{"formula": "yttrium nickel borocarbide", "sg": "#139", "xc": "RPBE", "remark": "doubtful: it includes the strain energy of another functional's geometry", "formation energy from the elements [eV per atom]": -0.53}
{"formula": "RbAu", "sg": "Pm-3m", "case": "Pt substituting for Au, 25% Pt", "xc": "DFT (LDA)", "theoretical HOMO-LUMO gap [eV]": 0.000}
{"formula": "ScNbSi4", "sg": "#22", "xc": "DFT-PBE", "remark": "doubtful: it includes the strain energy of another functional's geometry", "formation energy from the elements [eV per atom]": -0.46}
{"formula": "Pd6Ge2Si", "sg": "#143", "case": "point defect Al_{Ge} (9-fold site), 1 in 6", "xc": "DFT-PBE", "remark": "doubtful: it includes the strain energy of another functional's geometry", "substitution energy [eV]": -0.84}